Simulation summary

compound & space group & functional & shear modulus [GPa] & Young's modulus [GPa] \\
\hline
Sc5SiS4 & I4/m & r²SCAN & 64 & 157 \\
Mg5NiO6 & C2/m & r²SCAN & 130 & 313 \\
In2PbSe & I-42d & r²SCAN+rVV10 & 14 & 37 \\
fergusonite lutetium tantalate & C2/c & r²SCAN & 79 & 207 \\
ThAgSn2 & I4/mmm & r²SCAN & 38 & 98 \\
BiGeTe3 & R3m & r²SCAN+rVV10 & 5 & 14 \\
strontium nitride & Ia-3 & r²SCAN+rVV10 & 24 & 62 \\
AgInSeS & I212121 & r²SCAN & 14 & 39 \\